Calculated properties

When triclinic CeInSiS4 in No. 2 is calculated with r2SCAN+rVV10, the mean Bader basin volume (Ce) is 20.1 Å³, the mean Bader basin volume (In) is 28.7 Å³, the mean Bader basin volume (Si) is 5.4 Å³ and the mean Bader basin volume (S) is 29.8 Å³. When Ac4SiS3 in I4/mmm is calculated with r2SCAN+rVV10, the permittivity at 633 nm (ε1) is 0.75 and the permittivity at 633 nm (ε2) is 5.7. We ran r2SCAN+rVV10 on monoclinic Ag5Te6 in No. 12 and found that its permittivity at 633 nm (ε1) is -12 and its permittivity at 633 nm (ε2) is 4.1. We ran r2SCAN on rhombohedral Co3FeS8 in No. 148 and found that its log moment slope with log volume is 1.21 and its hydrostatic bulk modulus is 123 GPa.